Calculated properties

- 2-atom rhenium cluster supported on hydroxylated α-Al₂O₃(0001) bearing 15.3 bridging OH per square nanometre, lowest-energy structure lying parallel to the surface: r2SCAN+rVV10 (remark: may include a change of the surface itself; the flat form isn't level) shortest Re-Re internuclear distance in the cluster 2.11 Å, shortest distance to a surface O atom 2.15 Å, cluster net charge from Bader analysis 0.04 e, m_s of the cluster (Hirshfeld, net) 0.1 μB, metal–support adhesion energy of the whole cluster, with the free cluster held in its adsorbed shape (positive if bound) 1.57 eV
- Re5/Al(111), energetically preferred 3D or upright adsorption geometry: r2SCAN+rVV10 (remark: the heaped form may be barely stable, or a saddle) shortest Re-Re internuclear distance in the cluster 2.35 Å, shortest distance to a surface Al atom 2.45 Å, m_s of the cluster (Hirshfeld, net) 0.7 μB, metal–support adhesion energy of the whole cluster, with the free cluster held in its adsorbed shape (positive if bound) 13.09 eV